DFT results

r²SCAN+rVV10 with HSE06 band edges run on tetragonal Ti5Si4(001)/orthorhombic sodium pentasulfide (001) (remark: this method failed a lab check: a barrier's change between two metals on one substrate) finished: n-SBH = 1.49 eV, p-SBH = 1.29 eV
r²SCAN+rVV10 with HSE06 band edges run on cubic YPd3(100)/cubic ruthenium diselenide (100) (remark: this method failed a lab check: a barrier's change between two metals on one substrate) finished: n-SBH = -0.108 eV, p-SBH = 1.33 eV
r²SCAN+rVV10 with HSE06 band edges run on orthorhombic V2B3(010)/tetragonal Ba2ZrS4(101), coincidence cell 2 (remark: this method failed a lab check: a barrier's change between two metals on one substrate) finished: n-SBH = -0.791 eV, p-SBH = 2.15 eV
r²SCAN+rVV10 with HSE06 band edges run on indium(101) on a polar orthorhombic hafnia-type zirconia(210) substrate finished: n-SBH = 1.49 eV
r²SCAN with HSE06 band edges run on Ga2AsP(001)/gallium interface (remark: this method failed a lab check: a barrier's change between two contacts on one III–V crystal; this method failed a lab check: a barrier's change between two nitrides or other such compounds on Si or Ge) finished: n-SBH = 1.22 eV, p-SBH = 0.586 eV
r²SCAN+rVV10 with HSE06 band edges run on iridium(001) on a zinc oxide (11−20) substrate finished: n-SBH = 0.535 eV; vs measured: Ir on ZnO: Schottky barrier for electrons 0.69 eV ((0001) face, Zn-terminated, n-type)
r²SCAN+rVV10 with HSE06 band edges run on cubic palladium(111)/hexagonal indium nitride (0001)A (remark: this method failed a lab check: a barrier's change between two metals on one substrate) finished: n-SBH = -0.279 eV, p-SBH = 0.963 eV
r²SCAN with HSE06 band edges run on zinc telluride (110)/pentatitanium trisilicide interface (remark: this method failed a lab check: a barrier's change between two contacts on one III–V crystal; this method failed a lab check: a barrier's change between two nitrides or other such compounds on Si or Ge) finished: n-SBH = 0.798 eV, p-SBH = 1.16 eV